Calculated properties

rev-vdW-DF2 predicts that the reaction Zn(C2H5)2(g) + 1/2 [RhCl(CO)2]2(g) → Rh(s) + Zn(C2H5)Cl(g) + 1/2 C2H4(g) + 1/2 C2H6(g) + 2 CO(g) (remark: this method missed its lab check, putting depositions too far uphill) has a ΔE_elec of reaction of 0.64 eV, a Gibbs reaction energy at 200 °C, all gases at 1 bar each of -1.17 eV, a Gibbs reaction energy at 300 °C, all gases at 1 bar each of -1.51 eV and a Gibbs reaction energy at 400 °C, all gases at 1 bar each of -1.85 eV.

rev-vdW-DF2 predicts that the reaction Ru(C6H6)(chd)(g) + 24 H2O(g) → Ru(s) + 12 CO2(g) + 31 H2(g) (chd: 1,3-cyclohexadiene) (remark: this method missed its lab check, putting depositions too far uphill) has a ΔE_elec of reaction of 10.04 eV, a Gibbs reaction energy at 200 °C, all gases at 1 bar each of -4.56 eV, a Gibbs reaction energy at 300 °C, all gases at 1 bar each of -6.47 eV and a Gibbs reaction energy at 400 °C, all gases at 1 bar each of -8.46 eV.

optB88-vdW//rev-vdW-DF2 predicts that the net deposition reaction MoCl₅ (g) + 5⁄2 HCOOH (g) -> Mo (s) + 5⁄2 CO₂ (g) + 5 HCl (g) (remark: this method missed its lab check, putting depositions too far uphill) has a ΔE_elec of reaction of 0.94 eV, a Gibbs reaction energy at 200 °C, all gases at 1 bar each of -1.85 eV, a Gibbs reaction energy at 300 °C, all gases at 1 bar each of -2.33 eV and a Gibbs reaction energy at 400 °C, all gases at 1 bar each of -2.82 eV.